{"compound": "dangling bond on an As atom bonded to two Ga and one As, near the interface of Al₂O₃ deposited on the As-terminated GaAs(001) surface", "system": "1.6 Å into the GaAs from interface 2, the lower As-terminated (001) face of GaAs against Al2O3, total charge 0, reaction: As-H + H2O → As-OH + H2", "method": "HISS", "remark": "one path at one site in one model; an end point may not be fully relaxed; the path dips below its start; not checked against measurements", "reaction energy [eV]": 0.57}
{"compound": "α-cristobalite SiO₂(101) slab with 4.9 single Si–OH groups per square nanometer of surface", "system": "reaction Ta-O-H* + ZnEt2 → Ta-O-ZnEt* + C2H6 (next cycle's ligand exchange; following O-H* + TaCl5 → O-TaCl4* + HCl and then O-TaCl4* + H2O → O-TaCl3(OH)* + HCl and then O-TaCl3(OH)* + H2O → O-TaCl2(OH)2* + HCl and then O-TaCl2(OH)2* + H2O → O-TaCl(OH)3* + HCl and then O-TaCl(OH)3* + H2O → O-Ta(OH)4* + HCl; the grafted Ta is bonded to one O and one OH of the surface), A_cell = 1.63 nm²", "method": "r²SCAN+rVV10", "computed thin-slab Eg including surface states prior to reaction [eV]": 5.74, "computed thin-slab band gap with surface states for the product surface after any gaseous product has desorbed [eV]": 4.50}